OH-terminated m-HfO2(-111) (terminal OH: 2.3 nm⁻², bridging OH: 2.3 nm⁻²), C atom (in C8H8O2Ru; bonded to O and Ru; one of 2 alike) of the adsorbed product of the step Ru(chd)(CO)3 → Ru(chd)(CO)2* + CO (chd = 1,3-cyclohexadiene), adsorbate coverage of 0.76 per nm² by r²SCAN ΔSCF on r²SCAN+rVV10 geometries (remark: not checked against measurements; the product may have lower forms) → initial-state part of the C 1s shift (relative to C bonded to O and Ru in gaseous Ru(chd)(CO)3) -0.21 eV